{"compound": "GaBP₂", "space_group": "P-4m2", "system": "P = 5 GPa", "method": "HSE", "calculated minimum direct band gap [eV]": 1.322}
{"compound": "Hg₄GeS₆", "space_group": "Cc", "system": "(001)-plane biaxial strain: +1.5%", "method": "HSE06@PBE", "calculated minimum direct band gap [eV]": 1.097}
{"compound": "MgCdZnO₃", "space_group": "P3m1", "system": "under uniaxial strain of +4.5% in the [0001] direction, other dimensions fixed", "method": "HSE06@PBE", "calculated minimum direct band gap [eV]": 1.796}
{"compound": "Cd₆S₄TeSe", "space_group": "R3", "method": "GGA-PBEsol", "calculated minimum direct band gap [eV]": 0.689}